Formula	Symmetry	Functional	Calculated E<sub>g</sub> [eV]	observed
NbRuSi	Ima2	DFT (r2SCAN)	0.00	band gap 0 eV (TiFeSi type, oI36, a metal, no gap)